Formula  Symmetry  System  Theory  Calculated band gap [eV]
(001)-oriented Zr2O surface  P42/mnm  slab thickness = 9.8 Å  DFT-HSE06  0.00
Ag6RbCsSe4  Cm  -  DFT-HSE06  0.94
(110)-oriented Sn4NiLa2 surface  Amm2  slab thickness = 6.4 Å  DFT-PBEsol  0.00
(110)-oriented Ni2Ti6N surface  C2/m  slab thickness = 11.4 Å  DFT-r2SCAN  0.00